Simulation summary

With r2SCAN+rVV10 on r2SCAN geometries, we obtain for an extra Ru atom in amorphous Nb2O5 (charge +2, Fermi level at mid-gap, mean over cells' lowest sites) (remark: not checked against measurements; a learned potential made the glass; an electronic state is unsure; the glass settled further in some cells) an E_sol (ref. bulk Ru) of -0.17 eV and an insertion energy relative to an isolated Ru atom of -6.84 eV. With r2SCAN+rVV10, we obtain for AlN(10-10), with one OH on each top Al and one H on each top N, after adsorbing 2.2 HCl per nm² (0.93 nm² cell) (remark: a rebuilt layer, which a real surface needn't reach; from a provisional projection; the starting surface has a lower form) a mean ICOHP per Cl-Al bond, added Cl with 1 Al neighbors of -6.76 eV and an ICOBI_avg (Cl–Al) for added Cl with 1 Cl–Al bonds of 0.80.